DFT (PBEsol) gives BaCaTi2O6 in #25 (at the lattice parameters of BaSrTi2O6) (remark: without LO-TO splitting) a highest zone-center phonon of 784 cm⁻¹.

WC predicts that Ca2ZnS3 in P-3m1 (remark: without LO-TO splitting) has a highest zone-center phonon of 333 cm⁻¹.

GFN1-xTB (tight binding) gives a sheet of WMoS3Se (-2% in-plane uniaxial strain perpendicular to the shortest lattice vector) (remark: without LO-TO splitting) a highest zone-center phonon of 423 cm⁻¹.

MACE-MPA-0 (machine-learned potential) gives Ag2CuAl6 in #71 (remark: without LO-TO splitting) a highest zone-center phonon of 277 cm⁻¹.

EAM (force field) gives CoAgAl5 in #160 (remark: doubtful: it relaxed to a cell whose proportions differ from the given one's by over 8%; without LO-TO splitting) a highest zone-center phonon of 298 cm⁻¹.

PET-OMat-S (machine-learned potential) gives Pb2SnHg2Se5 in I4mm (remark: without LO-TO splitting) a highest zone-center phonon of 151 cm⁻¹.

PET-OMat-S (machine-learned potential) gives Sn2Hg2SSeTe2 in #160 (remark: without LO-TO splitting) a highest zone-center phonon of 156 cm⁻¹.

PET-MAD-S 1.6 (machine-learned potential) gives Be2Hf in P6/mmm (+1.5% uniaxial strain along [11-20]) (remark: without LO-TO splitting) a highest zone-center phonon of 586 cm⁻¹.

PET-OMat-S (machine-learned potential) predicts that Cd4S2SeTe in R3m (remark: without LO-TO splitting) has a highest zone-center phonon of 232 cm⁻¹.

WC gives Au2HgSiSe4 in #121 (remark: without LO-TO splitting) a highest zone-center phonon of 382 cm⁻¹.

PET-OMat-S (machine-learned potential) predicts that Sn5S2SeTe2 in #12 (remark: without LO-TO splitting) has a highest zone-center phonon of 163 cm⁻¹.

DFT (PBEsol) predicts that AgCdAsS4 in I-4 (remark: without LO-TO splitting) has a highest zone-center phonon of 394 cm⁻¹.

DFT (PBEsol) gives Ga2NSb in #156 (remark: without LO-TO splitting) a highest zone-center phonon of 495 cm⁻¹.

PET-OMat-S (machine-learned potential) predicts that ZrSi5CGe5 in P3m1 (remark: without LO-TO splitting) has a highest zone-center phonon of 715 cm⁻¹.

DFT (PBEsol) predicts that LiBa4Nb3O12 in #229 (remark: without LO-TO splitting) has a highest zone-center phonon of 786 cm⁻¹.

DFT (PBEsol) predicts that Rb4CdAs2 in R-3m (remark: without LO-TO splitting) has a highest zone-center phonon of 254 cm⁻¹.